DFT results

compound & symmetry & case & theory & result & lab value \\
\hline
rhombohedral BiFeO3 & R3c & +5.4% shear strain between [0001] and [11-20] & TM & maximum site-projected spin moment 3.772 μB & unstrained BiFeO3 (R3c): ordered moment 3.75 μB (for Fe) \\
MgCoIrSn & F-43m & on the lattice of MgRuIrSn & WC & DOS within ~0.2 eV of EF 0.484 states/eV per atom; average band velocity magnitude at EF 4.171 10⁵ m/s; spin polarization near the Fermi level 44.19 %; maximum site-projected spin moment 0.484 μB & - \\
fcc Ar & Fm-3m & - & r2SCAN+D3(BJ) & energy relative to hcp 0.00 meV/atom & - \\
AsAu2O8P & P-4, no. 81 & - & TM & enthalpy of formation -0.99 eV/atom & - \\